Simulation summary

monoclinic Ag8Hg4Ge3VO16 (Cm, No. 8)
functional: r2SCAN
net spin moment: 0.00 μ_B/atom

SrWO4 (P21/c)
functional: r²SCAN+rVV10
net spin moment: 0.00 μ_B/atom

orthorhombic K2LiAlP2 (Ibam, No. 72)
functional: DD-r²SCANH
energy by which the lowest direct gap exceeds the band gap with the DD-r2SCANH functional: 0.37 eV

β-SrCN2 (R-3m, No. 166)
functional: r2SCAN
density: 3.08 g/cm3
formation energy ΔEcp relative to the most competing phases: -415 meV/atom
cohesive energy of the solid: 5.73 eV atom⁻¹

monoclinic Sn3O4 (P21/c, No. 14), start: r²SCAN
functional: G0W0@r²SCAN
smallest direct quasiparticle gap from G0W0 on top of r2SCAN: 3.48 eV
smallest vertical gap minus band gap by single-shot GW on r2SCAN orbitals: 0.06 eV

orthorhombic Zr4AlC2 (Cmcm, No. 63), dilute-limit S incorporation
functional: PBEsol
C-site substitutional solution enthalpy of S: -3.62 eV
ΔH_sol(S on C site) at saturation: 0.11 eV
change in supercell volume on replacing one carbon atom with sulfur: 9.2 Å3

chalcopyrite CuInSe2 (I-42d, No. 122), spin-paired calculation
functional: r2SCAN
heat of formation: -0.56 eV atom⁻¹
observed: CuInSe2 (I-42d): formation enthalpy = -200 kJ/mol, or -0.52 eV/atom

orthorhombic Gd2Os (Pnma, No. 62)
functional: r2SCAN
remark: the magnetic order is undecided
largest atomic magnetic moment: 7.14 μ_B
saturation magnetic polarisation Js: 2.33 T
Fermi-level spin polarization magnitude: 32 %
FM stabilisation energy against the most favourable competing order: 3 meV per magnetic atom

monoclinic Ca2Rh2As (C2/c, No. 15), neutral vacant Ca site (Va_Ca)
functional: r2SCAN
total magnetic moment difference (cell with one vacancy minus perfect cell): 0.00 μ_B

orthorhombic Na2SiN2 (Ibam, No. 72)
functional: HSE06
theoretical smallest direct band-gap energy Eg,dir: 3.94 eV

monoclinic OsSbS (P21/c, No. 14)
functional: HSE06
net spin moment: 0.00 μ_B/atom

tetragonal Ca4SnS5 (I4/mmm, No. 139)
functional: r²SCAN+rVV10
volume per atom: 23.2 Å^3/atom

cubic Li3Nd3Mo2O12 (Ia-3d, No. 230)
functional: r2SCAN
modulus of elasticity in shear: 73 GPa
modulus of elasticity: 185 GPa

monoclinic Rb16K7Rh8SnCl48 (Cm, No. 8)
functional: HSEsol
remark: the magnetic order is undecided
net spin moment: 0.01 μ_B/atom

orthorhombic BaInP (Pnma, No. 62)
functional: r2SCAN
modulus of elasticity in shear: 20 GPa
modulus of elasticity: 49 GPa

tetragonal Hg4CdGa2Te8 (I-4m2, No. 119)
functional: r²SCAN+rVV10
net spin moment: 0.00 μ_B/atom

monoclinic MnTaO4 (P2/c, No. 13)
functional: r²SCAN+U
modulus of elasticity in shear: 84 GPa
modulus of elasticity: 219 GPa

triclinic KCu15Al16Se24S8 (P1, No. 1)
functional: B3LYP
bandgap calculated with spin–orbit coupling (SOC): 2.61 eV
density: 4.13 g/cm3
formation energy ΔEcp relative to the most competing phases: 30 meV/atom

monoclinic Ti2VO5 (C2/c, No. 15), ion: Cu, by: interstitial, directions: 1
functional: a learned potential (on structures that it relaxed and DFT didn't)
MLFF-predicted migration energy Em of Cu_i along the easiest route: 0.668 eV

trigonal Bi2MnSe4
functional: r²SCAN+rVV10
volume per atom: 26.4 Å^3/atom

tetragonal KPtSn3 (I4mm, No. 107)
functional: r2SCAN
density: 7.29 g/cm3
formation energy ΔEcp relative to the most competing phases: 16 meV/atom
cohesive energy of the solid: 3.63 eV atom⁻¹
density of states at the Fermi level: 0.42 per eV per atom

orthorhombic MnGa2F6(010) surface (Pnma, No. 62)
functional: r2SCAN
E_surf: 0.39 J m⁻²

Pd7SnSb2 (I4/mmm)
functional: r2SCAN
modulus of elasticity in shear: 44 GPa
modulus of elasticity: 120 GPa

InGaAl2O6 (C2/c)
functional: HSE06
theoretical smallest direct band-gap energy Eg,dir: 3.60 eV